r2SCAN+SOC gives Cu<sub>2</sub>CdPbS<sub>2</sub>Se<sub>2</sub> (space group C2, No. 5) (+2.4% [010]/[100] shear strain) a density of states within about 0.2 eV of the Fermi energy of 0.213 states/eV per atom.
HSEsol predicts that Ti3AlC (space group Pm-3m) has a density of states within about 0.2 eV of the Fermi energy of 0.393 states/eV per atom.